DFT results

Formula  Symmetry  Method  Result
EuBa₃I₈  I4/mmm  r²SCAN+rVV10  electrons per atom (filled shells, Ba 5p) 6.0; band centre from the valence band top (filled shells, Ba 5p) -14.43 eV; electrons per atom (filled shells, Eu 5d) 1.1; electrons per atom (filled shells, Eu 4f) 7.0; band centre from the valence band top (filled shells, Eu 4f) -0.09 eV; electrons per atom (filled shells, I 5p) 5.7
InTa₄C₃  P6₃/mmc  r²SCAN  electrons per atom (filled shells, C 2p) 3.3; band centre from the Fermi level (filled shells, C 2p) -5.30 eV
Ga₃Cu₄PdSr₂  P4̄m2  r²SCAN  electrons per atom (filled shells, Pd 4d) 9.5; band centre from the Fermi level (filled shells, Pd 4d) -2.78 eV; electrons per atom (filled shells, Cu 3d) 9.7; band centre from the Fermi level (filled shells, Cu 3d) -3.12 eV; electrons per atom (filled shells, Ga 4s) 1.5; band centre from the Fermi level (filled shells, Ga 4s) -6.25 eV
RuMgGe₂  Cmcm  r²SCAN  electrons per atom (filled shells, Ru 4d) 7.6; band centre from the Fermi level (filled shells, Ru 4d) -2.95 eV; electrons per atom (filled shells, Ge 4s) 1.5; band centre from the Fermi level (filled shells, Ge 4s) -9.21 eV; electrons per atom (filled shells, Ge 4p) 2.9; band centre from the Fermi level (filled shells, Ge 4p) -4.04 eV
Ti₃PdSr₄O₁₂  P1̄  r²SCAN  electrons per atom (filled shells, Pd 4d) 7.8; band centre from the valence band top (filled shells, Pd 4d) -4.01 eV; electrons per atom (filled shells, Ti 3d) 2.0; band centre from the valence band top (filled shells, Ti 3d) -3.29 eV; electrons per atom (filled shells, O 2p) 5.0; band centre from the valence band top (filled shells, O 2p) -2.27 eV
Nb3V8In  P3m1  r²SCAN  electrons per atom (filled shells, Nb 4d) 4.3; band centre from the Fermi level (filled shells, Nb 4d) -1.66 eV; electrons per atom (filled shells, V 3d) 4.0; band centre from the Fermi level (filled shells, V 3d) -1.39 eV; electrons per atom (filled shells, In 5s) 1.1; band centre from the Fermi level (filled shells, In 5s) -6.58 eV
Pd₂NiSc₅  Pbam  r²SCAN  electrons per atom (filled shells, Sc 3d) 1.8; band centre from the Fermi level (filled shells, Sc 3d) -1.79 eV; electrons per atom (filled shells, Ni 3d) 8.9; band centre from the Fermi level (filled shells, Ni 3d) -2.37 eV; electrons per atom (filled shells, Pd 4d) 9.3; band centre from the Fermi level (filled shells, Pd 4d) -3.66 eV
Pd₄TiSr₂Sb₃  P4̄m2  r²SCAN  electrons per atom (filled shells, Sb 5p) 3.9; band centre from the Fermi level (filled shells, Sb 5p) -3.31 eV
C₁₄H₁₃NO₃S  P1̄  r²SCAN+rVV10  electrons per atom (filled shells, N 2p) 3.9; band centre from the valence band top (filled shells, N 2p) -5.41 eV; electrons per atom (filled shells, S 3p) 1.6; band centre from the valence band top (filled shells, S 3p) -7.46 eV
RhTa₂Ti₈  C2/m  r²SCAN  electrons per atom (filled shells, Ti 3d) 2.9; band centre from the Fermi level (filled shells, Ti 3d) -1.38 eV; electrons per atom (filled shells, Ta 5d) 4.2; band centre from the Fermi level (filled shells, Ta 5d) -1.69 eV; electrons per atom (filled shells, Rh 4d) 8.3; band centre from the Fermi level (filled shells, Rh 4d) -3.47 eV
MoNbGe  Pnma  r²SCAN  electrons per atom (filled shells, Nb 4d) 4.3; band centre from the Fermi level (filled shells, Nb 4d) -2.68 eV; electrons per atom (filled shells, Mo 4d) 5.3; band centre from the Fermi level (filled shells, Mo 4d) -2.91 eV; electrons per atom (filled shells, Ge 4s) 1.2; band centre from the Fermi level (filled shells, Ge 4s) -10.08 eV
CuC3N3H4Br  P-1  r²SCAN+rVV10  electrons per atom (filled shells, H 1s) 0.6; band centre from the valence band top (filled shells, H 1s) -7.69 eV; electrons per atom (filled shells, Br 4p) 5.7; band centre from the valence band top (filled shells, Br 4p) -3.06 eV